Calculated properties

Calculations on NbTiFe (space group Imma) with GGA-PBEsol yield a longitudinal sound speed in the polycrystalline material of 6.120 km/s, a shear sound speed (polycrystalline) of 3.059 km/s and a Debye temperature ΘD from the average sound velocity of 419.3 K.
Calculations on trigonal Si4Ge3Sn (space group No. 156) with TM yield a cell volume per atom of 22.3 Å3/atom.
With HSE, we obtain for rhombohedral Co2NiSn2 (space group No. 160) a lowest zone-centre optic mode frequency (negative when imaginary) of 97.40 cm^-1.
Calculations on NaZnP (space group P63/mmc) with SCAN (remark: doubtful) yield a me* of 0.16 m₀.
Calculations on Zr2CuAs4 (space group P-4m2) (+1.5% biaxial strain in the (001) plane) with HISS yield a DOS near EF (about ±0.2 eV) of 0.148 states/eV per atom, an E_strained − E_unstrained of 5.207 meV/atom and a ⟨σ∥⟩ (tension positive) of 2.986 GPa.
Calculations on NiZrF6 (space group R-3) with SevenNet-l3i5 (machine-learned potential) (remark: doubtful; without LO-TO splitting) yield a highest Γ-point phonon frequency of 622 cm^-1.
Calculations on LiZnN (space group F-43m) (+0.5% uniaxial strain along [111]) with GGA-PBEsol yield a lowest zone-centre optic mode frequency (negative when imaginary) of 333.5 cm^-1, a lattice thermal conductivity at 300 K, averaged over x, y and z of 14.98 W m-1 K-1, a κ_lat ⊥ c at 300 K of 14.95 W m-1 K-1, a c-axis lattice thermal conductivity at 300 K of 15.03 W m-1 K-1 and an average lattice thermal conductivity of the isotopically pure crystal at 300 K of 17.64 W m-1 K-1.
With HSE, we obtain for CrB-type YSi (remark: without LO-TO splitting) a highest Γ-point phonon frequency of 347 cm^-1.